DFT results

[r²SCAN+rVV10 with HSE06 band edges] orthorhombic MoO₃(100) contacted by tetragonal CoPt(001) (remark: this method failed a lab check: a barrier's change between two metals on one substrate): electron barrier = 0.24 eV, hole barrier = 2.96 eV
[r²SCAN with HSE06 band edges] GaAs(001)/NiGa interface (remark: this method failed a lab check: a barrier's change between two contacts on one III–V crystal; this method failed a lab check: a barrier's change between two nitrides or other such compounds on Si or Ge): electron barrier = 0.67 eV, hole barrier = 0.56 eV
[r²SCAN with HSE06 band edges] Si(110)/ZrW₂ interface (remark: this method failed its lab check): electron barrier = 0.59 eV, hole barrier = 0.53 eV
[r²SCAN with HSE06 band edges] AlP(001)/Mg₂Au interface (remark: this method failed its lab check): electron barrier = 0.73 eV, hole barrier = 1.53 eV
[r²SCAN+rVV10 with HSE06 band edges] monolayer SnS on ZrSiSe (remark: this method failed a lab check: a barrier's change between two contacts, against spectra): electron barrier = 1.724 eV, hole barrier = 0.413 eV
[r²SCAN with HSE06 band edges] GaN(0001)/NbCo₂Ga interface (remark: this method failed its lab check): electron barrier = 0.77 eV, hole barrier = 2.38 eV
[r²SCAN+rVV10 with HSE06 band edges] Cu(111) coating on Li₂CO₃(001): electron barrier = 4.10 eV
[r²SCAN with HSE06 band edges] 3C-SiC(110)/HfGe interface (remark: this method failed its lab check): electron barrier = 0.78 eV, hole barrier = 1.44 eV
[r²SCAN with HSE06 band edges] Si(001)/Rh₂Si interface (remark: this method failed its lab check): electron barrier = 0.62 eV, hole barrier = 0.50 eV
[r²SCAN+rVV10 with HSE06 band edges] tetragonal BPO₄(100) contacted by tetragonal Ti₅Si₄(001) (remark: this method failed a lab check: a barrier's change between two metals on one substrate): electron barrier = 3.90 eV, hole barrier = 5.73 eV
[r²SCAN+rVV10 with HSE06 band edges] monoclinic Al₂O₃(100) contacted by tetragonal NbP(103) (remark: this method failed a lab check: a barrier's change between two metals on one substrate): electron barrier = 3.37 eV, hole barrier = 3.27 eV
[r²SCAN+rVV10 with HSE06 band edges] rhombohedral KPrO₂(101̄4) contacted by CrB-type NiB(010) (remark: this method failed a lab check: a barrier's change between two metals on one substrate; 4f levels left out): electron barrier = 3.06 eV, hole barrier = 1.97 eV
[r²SCAN with HSE06 band edges] 6H-SiC(0001)/V₂C interface (remark: this method failed its lab check): electron barrier = 1.06 eV, hole barrier = 1.84 eV
[r²SCAN with HSE06 band edges] β-Ga₂O₃(100)/FeB interface (remark: this method failed its lab check): electron barrier = 0.32 eV, hole barrier = 3.87 eV
[r2SCAN meta-GGA] TiN(001) contact to Si(001) with germanium substituted for silicon at the interface, 1.35×10¹⁴ per cm² (remark: an idealized interface; this method failed its lab check): electron barrier = 0.53 eV, hole barrier = 0.25 eV
[r²SCAN+rVV10 with HSE06 band edges] Im-3m Mo(110) on Pbcn AlTaO4(010) (remark: this method failed a lab check: a barrier's change between two metals on one substrate): electron barrier = 0.50 eV, hole barrier = 4.48 eV
[r²SCAN with hybrid band edges] a-Mg₀.₆Lu₀.₄O₁.₀₃N₀.₁₁/Ge (remark: a learned potential made the glass; this method failed its lab check): electron barrier = 2.326 eV, hole barrier = 1.612 eV
[r²SCAN+rVV10 with HSE06 band edges] Pm-3m BaNbO3(100) on I4/m Ga2Te5(121) (remark: this method failed a lab check: a barrier's change between two metals on one substrate): electron barrier = 0.10 eV, hole barrier = 1.39 eV
[r²SCAN with HSE06 band edges] Mg2Y on InAlP2(110) (remark: this method failed its lab check): electron barrier = 0.79 eV, hole barrier = 1.44 eV
[r²SCAN with HSE06 band edges] 6H-SiC(0001̄)/AuSb₂ interface (remark: this method failed its lab check): electron barrier = 1.70 eV, hole barrier = 1.20 eV
[r²SCAN+rVV10 with HSE06 band edges] orthorhombic AgCuS(010) contacted by pyrite-type CuS₂(100) (remark: this method failed a lab check: a barrier's change between two metals on one substrate): electron barrier = 0.67 eV, hole barrier = 0.45 eV
[r²SCAN+rVV10 with HSE06 band edges] hexagonal AlN(112̄0) contacted by hexagonal PtSb(101̄0) (remark: this method failed a lab check: a barrier's change between two metals on one substrate): electron barrier = 3.13 eV, hole barrier = 2.52 eV
[r²SCAN with HSE06 band edges] GaP(001)/YGa₆ interface (remark: this method failed its lab check): electron barrier = 0.81 eV, hole barrier = 1.42 eV
[r²SCAN+rVV10 with HSE06 band edges] Pbcn Mo2C(101) on R-3m RbHoO2(0001) (remark: this method failed a lab check: a barrier's change between two metals on one substrate; 4f levels left out): electron barrier = 4.33 eV, hole barrier = 0.74 eV